* InNiAu2Cu in P3m1: LDA E_form 0.23 eV per atom
* NiAuY in Imma: MACE-MPA-0 (machine-learned potential) E_form -0.50 eV per atom
* SnAl2O5 in Cmcm: r²SCAN E_form -2.67 eV per atom
* Si3CO8 in C2: r²SCAN E_form -2.48 eV per atom
* MgLa2Y in P4mm: LDA E_form -0.04 eV per atom
* K3Cs3BrCl2I3 in Cm: r²SCAN E_form -2.00 eV per atom
* PbCuY3S7 in P6_3: HSE06 E_form -1.52 eV per atom
* Al4S2TeSe3 in P1: r²SCAN E_form -0.99 eV per atom
* ScSbO4 in P21/c: r2SCAN+D3(BJ) E_form -2.61 eV per atom
* Cu2LaCaAs2 in P-3m1: PET-OMat-S (machine-learned potential) E_form -0.87 eV per atom
* InAlS2 in I4/mcm: PBEsol E_form -0.84 eV per atom
* Cu2InYTe4 in P2/m: r2SCAN+D3(BJ)-ATM E_form -0.61 eV per atom
* MoWNbTa in F-43m: TM E_form -0.11 eV per atom
* Na3LiSe2 in P-4m2: MACE-MPA-0 (machine-learned potential) E_form -1.09 eV per atom
* YNiMnZn in R3m: SevenNet-l3i5 (machine-learned potential) (remark: doubtful: it relaxed to a cell whose proportions differ from the given one's by over 8%) E_form -0.19 eV per atom
* BaTeI in Immm: PBEsol E_form -1.60 eV per atom